DFT results

- wurtzite ZnO (space group No. 186), Mn_Zn center, defect charge +1, spin moment 4 μB, concentration 1·10²⁰ cm⁻³, neglecting scattering by free electrons and holes: PBEsol (partly with r2SCAN force constants) + T-matrix and Boltzmann transport (remark: the same calculation in r2SCAN missed its lab check on dopants that give free carriers; leaves out scattering by the defect's spin or reorientation; from a small supercell, whose images affect the defect strongly; the longest shear waves are probably too slow; sensitive to a small gap between the defect's levels) mean phonon-defect scattering rate at 0.5 THz (mass perturbation only) 0.00032 ns⁻¹, mean phonon-defect scattering rate at 1 THz (mass perturbation only) 0.0049 ns⁻¹
- hydrogen-terminated Ge(001)-2×1 surface, reaction H* + H* → H2(g) (recombinative desorption) at facing atoms of two dimer rows (Ge-H and Sn-H), surface supercell of 2.56 nm²: r2SCAN+rVV10 (remark: this method missed its lab check on barriers) energy barrier 1.68 eV, backward barrier from the adsorbed products 0.37 eV